Calculated properties

Compound  Space group  Case  Method  Remark  Defect formation energy [eV]
LuInAsCl  -  neutral In-on-Lu antisite in a sheet, 36-atom cell, from the pure elements  r2SCAN  doubtful: it includes the strain energy of another functional's geometry  3.28
Pt2Al3  P-3m1, #164  neutral aluminum on the platinum site, 30-atom cell, Al-rich  AM05  doubtful: it includes the strain energy of another functional's geometry  0.41
GaS  R-3m, #166  neutral sulfur vacancy, 28-atom cell, S-rich  PET-MAD-S 1.6+D3(BJ) (machine-learned potential)  -  3.51
spinel Co3O4  -  neutral cobalt vacancy (4-fold site), 28-atom cell, Co-rich  MS2  doubtful: it includes the strain energy of another functional's geometry  4.15
ordered Ge1.5Si1.5N4  R3, #146  neutral native nitrogen interstitial, 28-atom cell, from the pure elements  LDA  doubtful: it includes the strain energy of another functional's geometry  2.67
RuPdSi4  R-3m, #166  neutral native palladium interstitial, 24-atom cell, from the pure elements  LDA  doubtful: it includes the strain energy of another functional's geometry  -0.78
ordered ZnS0.5Se0.5  P3m1, #156  neutral zinc vacancy (next to 1 S and 3 Se), 36-atom cell, from the pure elements  PBEsol  -  3.24
WMoS2Se2  P3m1, #156  neutral selenium on the tungsten site (next to 6 S), 36-atom cell, from the pure elements  PET-OMat-S (machine-learned potential)  doubtful: it includes the strain energy of another functional's geometry  5.60
3R-MoS2  R3m  neutral S vacancy (site 1 of 2), under +1.5% of biaxial strain in the (0001) plane, 36-atom cell, Mo-rich  PBE+D3(BJ)  -  1.84
AlB2-type HfB2  P6/mmm  neutral Hf vacancy, under +1.6% of biaxial strain in the (0001) plane, 24-atom cell, Hf-rich  PBEsol  -  5.94
Tl8SeS4Te3  Cmm2, #35  neutral selenium on the tellurium site (site 2 of 2), 32-atom cell, from the pure elements  PBEsol  -  -0.21
Al4P3As  I-42m  neutral O interstitial, under -0.5% of biaxial strain in the (001) plane, 40-atom cell, from the pure elements  PBEsol  -  -1.99
ordered In0.4Al0.6As  Cm, #8  neutral arsenic on the aluminum site (site 3 of 3), 30-atom cell, from the pure elements  LAK  doubtful: it includes the strain energy of another functional's geometry  2.58
LiBC5  Amm2, #38  neutral carbon vacancy (site 1 of 3), 28-atom cell, from the pure elements  PBEsol  doubtful: it includes the strain energy of another functional's geometry  6.76
ZrCo2  Fd-3m, #227  neutral cobalt on the zirconium site, 24-atom cell, Zr-rich  LDA  doubtful: it includes the strain energy of another functional's geometry  2.18
Si2CGe  P-4m2, #115  neutral interstitial fluorine, 32-atom cell, from the pure elements  SCAN  doubtful: it includes the strain energy of another functional's geometry  -1.78
Sc2InN3  I4/mmm, #139  neutral scandium vacancy, 30-atom cell, from the pure elements  LDA  doubtful: it includes the strain energy of another functional's geometry  9.59
AlB2-type MnB2  -  neutral manganese vacancy, 24-atom cell, B-rich  revTPSS  doubtful: it includes the strain energy of another functional's geometry  0.90
Cd8S4Se3Te  Pm, #6  neutral selenium vacancy (site 1 of 3), 32-atom cell, from the pure elements  PET-OMat-S (machine-learned potential)  -  2.75
LiInTi2O6  R3  neutral In vacancy, 40-atom cell, from the pure elements  PBEsol  -  8.70
MoSTe  -  neutral tellurium vacancy in a sheet, under +1% of biaxial strain in its plane, 36-atom cell, from the pure elements  PET-OMat-S (machine-learned potential)  -  1.90
Y2TeO6  R-3, #148  neutral native tellurium interstitial, 36-atom cell, from the pure elements  PBEsol  -  1.95
Sc2InAlO6  R3, #146  neutral indium vacancy, 40-atom cell, from the pure elements  r2SCAN  -  8.13
MgPb3O4  P4mm, #99  neutral oxygen vacancy (4-fold site), 32-atom cell, from the pure elements  rev-vdW-DF2  -  3.63
ordered Sc0.8In0.2N  R-3m, #166  neutral interstitial oxygen, 30-atom cell, from the pure elements  LDA  doubtful: it includes the strain energy of another functional's geometry  -0.78
SnGeTe2  P4/mmm  neutral Te vacancy (next to 2 Ge and 4 Sn), 32-atom cell, from the pure elements  PET-OMat-S (machine-learned potential)  -  1.96
hexagonal NiSe  P6_3/mmc, #194  neutral selenium vacancy, 32-atom cell, Ni-rich  SevenNet-0 (machine-learned potential)  -  0.49
GaSb  P3m1, #156  neutral native antimony interstitial, 36-atom cell, Ga-rich  SCAN  doubtful: it includes the strain energy of another functional's geometry  2.73
LiInO2  P4/nmm, #129  neutral lithium on the indium site, under +1.5% of biaxial strain in the (001) plane (on the ordered crystal's own axes), 32-atom cell, from the pure elements  PBEsol+D3  doubtful: it includes the strain energy of another functional's geometry  2.57
ZnO  -  neutral interstitial hydrogen, 36-atom cell, O-rich  LDA  doubtful: it includes the strain energy of another functional's geometry  0.62
RuPtCu2Al8  C222, #21  neutral aluminum vacancy (next to 11 Al, 2 Cu and 2 Pt), 36-atom cell, from the pure elements  rSCAN  doubtful: it includes the strain energy of another functional's geometry  1.10
In3Ga2P3As2  Cm, #8  neutral gallium on the indium site (next to 1 As and 3 P), 30-atom cell, from the pure elements  revPBE+D3(BJ)  doubtful: it includes the strain energy of another functional's geometry  -0.16